Computed values

ordered Mg0.5Zn0.5O (R-3m, no. 166), -1.5% biaxial strain parallel to (0001) by GW (G0W0@PBEsol) → calculated energy band gap 4.71 eV; vs observed: Mg0.5Zn0.5O (alloy): band gap 4.5 eV (film)
Ga2B2N3P (Pmm2, no. 25), in the Al2B2N3P lattice by rev-vdW-DF2 → calculated energy band gap 1.15 eV